formula; system; theory; remark; result
oxygen-deficient, lanthanum-doped HfO2 in the polar Pca21 structure (compensating vacancies on 1.56% of O sites, dopants on 6.25% of cation sites and filling adjacent cation layers one by one along the c axis); stress-free, Hf30La2O63 cell; r²SCAN+rVV10; -; "effective coordination number of La 5.9; average length of bonds to La 2.354 Å; effective coordination number of Hf 6.7; average length of bonds to Hf 2.133 Å; effective coordination number of O 3.4; average length of bonds to O 2.137 Å"
(La, Ta) co-doped monoclinic ZrO2 (P21/c) with 6.25% La and 6.25% Ta on the cation sites; clamped to the polar phase's (001) plane at +2% biaxial strain, in its own lowest orientation, one quasi-random Zr28La2Ta2O64 cell; r²SCAN+rVV10; -; "effective coordination number of La 6.7; average length of bonds to La 2.358 Å; effective coordination number of Zr 6.6; average length of bonds to Zr 2.141 Å; effective coordination number of Ta 6.2; average length of bonds to Ta 2.034 Å"
La-doped monoclinic ZrO2 (P21/c) with La on 12.5% of cation sites and charge-compensating vacancies on 3.12% of O sites; clamped to the polar phase's (001) plane at -2% biaxial strain, in its own lowest orientation, one quasi-random Zr28La4O62 cell; r²SCAN+rVV10; -; "effective coordination number of La 6.5; average length of bonds to La 2.384 Å; effective coordination number of Zr 6.3; average length of bonds to Zr 2.118 Å; effective coordination number of O 3.2; average length of bonds to O 2.131 Å"
antipolar orthorhombic (Pbca) HfO2 with La on 6.25% of the cation sites and Mo on 3.12% of the cation sites; stress-free, one quasi-random Hf29La2MoO64 cell; r²SCAN+rVV10; -; "effective coordination number of La 6.9; average length of bonds to La 2.375 Å; effective coordination number of Hf 6.8; average length of bonds to Hf 2.135 Å; effective coordination number of Mo 6.3; average length of bonds to Mo 1.972 Å"
polar orthorhombic (space group No. 29) HfO2 co-substituted with La (6.25% of cation sites) and Ce (3.12% of cation sites) plus compensating O-site vacancies (1.56% of O sites); stress-free, one quasi-random Hf29La2CeO63 cell; r²SCAN+rVV10; -; "effective coordination number of La 6.6; average length of bonds to La 2.393 Å; effective coordination number of Hf 6.6; average length of bonds to Hf 2.131 Å; effective coordination number of Ce 6.8; average length of bonds to Ce 2.273 Å"
tetragonal ZrO2 in P42/nmc with La at 6.25% and Ge at 3.12% of the cation sites and O vacancies at 1.56% of the O sites for charge neutrality; stress-free, one quasi-random Zr29La2GeO63 cell; r²SCAN+rVV10; -; "effective coordination number of La 7.8; average length of bonds to La 2.430 Å; effective coordination number of Zr 6.6; average length of bonds to Zr 2.150 Å; effective coordination number of Ge 4.0; average length of bonds to Ge 1.784 Å"
La-doped monoclinic Hf0.5Zr0.5O2 (P21/c) with La on 6.25% of cation sites and charge-compensating vacancies on 1.56% of O sites; stress-free, one quasi-random Hf15Zr15La2O63 cell; r²SCAN+rVV10; -; "effective coordination number of La 6.1; average length of bonds to La 2.361 Å; effective coordination number of Hf 6.6; average length of bonds to Hf 2.129 Å; effective coordination number of Zr 6.6; average length of bonds to Zr 2.141 Å"
La/Nb-codoped HfO2 in the antipolar Pbca phase, 6.25 cation% La and 6.25 cation% Nb; stress-free, one quasi-random Hf28La2Nb2O64 cell; r²SCAN+rVV10; -; "effective coordination number of La 6.9; average length of bonds to La 2.370 Å; effective coordination number of Hf 6.8; average length of bonds to Hf 2.136 Å; effective coordination number of Nb 6.7; average length of bonds to Nb 2.054 Å"
monoclinic (P21/c) ZrO2 with La on 6.25% of the cation sites, Ti on 3.12% of the cation sites and compensating vacancies on 1.56% of the O sites; stress-free, one quasi-random Zr29La2TiO63 cell; r²SCAN+rVV10; -; "effective coordination number of La 6.7; average length of bonds to La 2.375 Å; effective coordination number of Zr 6.6; average length of bonds to Zr 2.142 Å; effective coordination number of Ti 5.2; average length of bonds to Ti 1.964 Å"
antipolar orthorhombic ZrO2 (space group Pbca) in which lanthanum and gallium substitute for 3.12% and 3.12% of the cations, respectively, and 1.56% of the oxygen sites are left empty to compensate; stress-free, one quasi-random Zr30LaGaO63 cell; r²SCAN+rVV10; -; "effective coordination number of La 6.5; average length of bonds to La 2.428 Å; effective coordination number of Zr 6.7; average length of bonds to Zr 2.145 Å; effective coordination number of Ga 5.6; average length of bonds to Ga 2.018 Å"
antipolar o-Hf0.5Zr0.5O2 (Pbca) with 6.25% La cation substitution compensated by 1.56% vacancies on the O sublattice; clamped to the polar phase's (111) plane at +1% biaxial strain, in its own lowest orientation, one quasi-random Hf15Zr15La2O63 cell; r²SCAN+rVV10; -; "effective coordination number of La 6.6; average length of bonds to La 2.403 Å; effective coordination number of Hf 6.7; average length of bonds to Hf 2.140 Å; effective coordination number of Zr 6.6; average length of bonds to Zr 2.152 Å"
La,Ta-codoped polar orthorhombic ZrO2 (Pca2₁) with 12.5% La and 12.5% Ta on the cation sites; stress-free, one quasi-random Zr24La4Ta4O64 cell; r²SCAN+rVV10; the polar phase is strongly distorted; "effective coordination number of La 7.2; average length of bonds to La 2.401 Å; effective coordination number of Zr 6.3; average length of bonds to Zr 2.142 Å; effective coordination number of Ta 5.5; average length of bonds to Ta 1.980 Å"
RP-phase Sr3Ti2O7 co-doped with 2 La and 2 Na at the Sr site per 2 f.u.; lowest arrangement found, stress-free, space group Cc; r²SCAN+rVV10; not checked against measurements; "effective coordination number of La 10.3; largest lanthanum shift from the ideal position 0.12 Å; mean Sr–X distance (X = bonded atom) 2.611 Å; shortest nearest-neighbour bond length at Sr sites 2.392 Å; effective coordination number of Sr 7.5; largest strontium shift from the ideal position 0.14 Å"
La/Nb-codoped HfO2 in the antipolar Pbca phase, 3.12 cation% La and 3.12 cation% Nb; stress-free, one quasi-random Hf30LaNbO64 cell; r²SCAN+rVV10; -; "effective coordination number of La 6.9; average length of bonds to La 2.366 Å; effective coordination number of Hf 6.8; average length of bonds to Hf 2.135 Å; effective coordination number of Nb 6.6; average length of bonds to Nb 2.049 Å"
P42/nmc-phase ZrO2 whose cation sites are 6.25% La and whose O sites are 1.56% vacant, the vacancies compensating the dopant; clamped to the polar phase's (111) plane at +3% biaxial strain, in its own lowest orientation, one quasi-random Zr30La2O63 cell; r²SCAN+rVV10; the tetragonal cell is distorted, and is tetragonal only on average; "effective coordination number of La 7.5; average length of bonds to La 2.447 Å; effective coordination number of Zr 6.2; average length of bonds to Zr 2.141 Å; effective coordination number of O 3.2; average length of bonds to O 2.152 Å"
P42/nmc-phase Hf0.5Zr0.5O2 whose cation sites are 12.5% La and whose O sites are 3.12% vacant, the vacancies compensating the dopant; clamped to the polar phase's (111) plane at +2% biaxial strain, in its own lowest orientation, one quasi-random Hf14Zr14La4O62 cell; r²SCAN+rVV10; the tetragonal cell is distorted, and is tetragonal only on average; "effective coordination number of La 7.7; average length of bonds to La 2.459 Å; effective coordination number of Hf 6.5; average length of bonds to Hf 2.142 Å; effective coordination number of Zr 6.3; average length of bonds to Zr 2.142 Å"
lanthanum- and hydrogen-doped tetragonal ZrO2 (space group P42/nmc) with La on 6.25% of the cation sites and H on 3.12% of the anion sites; stress-free, one quasi-random Zr30La2O62H2 cell; r²SCAN+rVV10; -; "effective coordination number of La 7.8; average length of bonds to La 2.406 Å; effective coordination number of Zr 6.6; average length of bonds to Zr 2.150 Å; effective coordination number of O 3.3; average length of bonds to O 2.161 Å"
perovskite SrTiO3 with 1 La for Sr and 1 N for O in 8 formula units; lowest arrangement found, stress-free, space group P1; r²SCAN+rVV10; not checked against measurements; "effective coordination number of La 10.9; largest lanthanum shift from the ideal position 0.07 Å; mean Ti–X distance (X = bonded atom) 1.956 Å; shortest nearest-neighbour bond length at Ti sites 1.881 Å; effective coordination number of Ti 5.9; largest titanium shift from the ideal position 0.10 Å"
La/Mo-codoped HfO2 in the antipolar Pbca phase, 12.5 cation% La and 6.25 cation% Mo; stress-free, one quasi-random Hf26La4Mo2O64 cell; r²SCAN+rVV10; -; "effective coordination number of La 6.9; average length of bonds to La 2.381 Å; effective coordination number of Hf 6.6; average length of bonds to Hf 2.136 Å; effective coordination number of Mo 5.6; average length of bonds to Mo 1.929 Å"
tetragonal (P42/nmc) HfO2 with La on 12.5% of the cation sites and W on 6.25% of the cation sites; stress-free, one quasi-random Hf26La4W2O64 cell; r²SCAN+rVV10; the tetragonal cell is distorted, and is tetragonal only on average; "effective coordination number of La 7.6; average length of bonds to La 2.423 Å; effective coordination number of Hf 6.4; average length of bonds to Hf 2.128 Å; effective coordination number of W 5.0; average length of bonds to W 1.872 Å"
polar orthorhombic (Pca21) ZrO2 with La on 6.25% of the cation sites, Ce on 3.12% of the cation sites and compensating vacancies on 1.56% of the O sites; stress-free, one quasi-random Zr29La2CeO63 cell; r²SCAN+rVV10; -; "effective coordination number of La 6.7; average length of bonds to La 2.399 Å; effective coordination number of Zr 6.6; average length of bonds to Zr 2.145 Å; effective coordination number of Ce 6.9; average length of bonds to Ce 2.281 Å"
P21/c HfO2 co-doped with 6.25% La on the cation sublattice and 3.12% F on the anion sublattice; stress-free, one quasi-random Hf30La2O62F2 cell; r²SCAN+rVV10; -; "effective coordination number of La 6.7; average length of bonds to La 2.348 Å; effective coordination number of Hf 6.7; average length of bonds to Hf 2.128 Å; effective coordination number of O 3.4; average length of bonds to O 2.135 Å"
antipolar orthorhombic ZrO2 (space group Pbca) in which lanthanum and cerium substitute for 12.5% and 6.25% of the cations, respectively, and 3.12% of the oxygen sites are left empty to compensate; stress-free, one quasi-random Zr26La4Ce2O62 cell; r²SCAN+rVV10; the antipolar phase is strongly distorted; "effective coordination number of La 7.0; average length of bonds to La 2.421 Å; effective coordination number of Zr 6.6; average length of bonds to Zr 2.149 Å; effective coordination number of Ce 7.4; average length of bonds to Ce 2.326 Å"
antipolar orthorhombic HfO2 (space group Pbca) in which lanthanum and gadolinium substitute for 3.12% and 3.12% of the cations, respectively, and 1.56% of the oxygen sites are left empty to compensate; stress-free, one quasi-random Hf30LaGdO63 cell; r²SCAN+rVV10; -; "effective coordination number of La 6.3; average length of bonds to La 2.399 Å; effective coordination number of Hf 6.7; average length of bonds to Hf 2.132 Å; effective coordination number of Gd 6.8; average length of bonds to Gd 2.290 Å"